Simulation summary

Sc₂RuZn₃ [#166]; DFT-r2SCAN; small-sphere absorption in water over the 400–700 nm range 15 μm²/μm³; small-sphere absorption in water over the 700–1350 nm range 6.2 μm²/μm³
KPbCl₃ [#63]; r2SCAN+rVV10; effective mass of holes in the c direction 0.65 m0; b-axis hole mass mh,b 1.3 m0; hole eff. mass (a direction) 1.4 m0
NaLiTeF6 [P42nm]; r2SCAN+SOC; spin-splitting energy ΔE (VB) 1 meV; spin-splitting energy ΔE (CB) 12 meV; conduction-band spin-splitting coefficient α 0.06 eV Å
C₁₁H₁₁NOS₂ [#2]; r2SCAN+rVV10; atomic volume 10 A^3/atom
Cs₂KLiTe₂ [#72]; r2SCAN+rVV10; formation enthalpy -1.2 eV atom⁻¹
Y₄SnCBi [#63]; DFT-r2SCAN; imaginary dielectric function ε2 (interband only) at 3 eV 11; imaginary dielectric function ε2 (interband only) at 5 eV 9.0
NiPtRhO₆ [#163]; DFT-HSE06; calculated E_gap 0.0 eV
Pt2TiSn [Cmcm]; DFT-r2SCAN; imaginary dielectric function ε2 (interband only) at 3 eV 17; imaginary dielectric function ε2 (interband only) at 5 eV 10
Ba₄AsTe₂Cl [#10]; r2SCAN+rVV10; calculated direct gap Eg^dir 0.83 eV; calculated SOC-corrected band gap 0.71 eV
SrAg₈Ga₄ [#139]; DFT-r2SCAN; average atomic basin volume of strontium from Bader analysis 18.3 Å^3; average atomic basin volume of silver from Bader analysis 19.3 Å^3; average atomic basin volume of gallium from Bader analysis 16.1 Å^3
BaCrSe₂ [#129]; DFT-HSE06; calculated E_gap 0.8 eV
HfZr3Sn2N2 [P3m1]; DFT-r2SCAN; mean Bader charge on hafnium atoms 1.60 e; mean Bader charge on zirconium atoms 1.47 e; mean Bader charge on tin atoms -1.02 e; mean Bader charge on nitrogen atoms -1.98 e
LaY6Sc [P4/mmm]; DFT-r2SCAN (remark: metallic, and in good metals electrons carry most of the heat); ratio of bulk to shear moduli (K/G) 1.62; longitudinal wave velocity 3.87 km s⁻¹; speed of sound (transverse waves) 2.25 km s⁻¹; average sound velocity 2.50 km s⁻¹; θ_Debye 232 K; minimum lattice thermal conductivity 0.45 W/m·K
NaNi(CO₃)₂ [#148]; r2SCAN+U; formation enthalpy -1.5 eV atom⁻¹
Pt₁₂GaSn₃ [#123]; DFT-r2SCAN; imaginary dielectric function ε2 (interband only) at 0.5 eV 15; imaginary dielectric function ε2 (interband only) at 0.75 eV 14; imaginary dielectric function ε2 (interband only) at 1 eV 20; imaginary dielectric function ε2 (interband only) at 1.25 eV 31; imaginary dielectric function ε2 (interband only) at 1.5 eV 31; imaginary dielectric function ε2 (interband only) at 2 eV 44
Ti3V2Si3 [P63/mcm]; DFT-r2SCAN; Ti 3d orbital occupancy per atom 3.0; occupied Ti 3d band center relative to the Fermi level -1.80 eV; V 3d orbital occupancy per atom 4.1; occupied V 3d band center relative to the Fermi level -1.95 eV; Si 3p orbital occupancy per atom 3.1; occupied Si 3p band center relative to the Fermi level -3.43 eV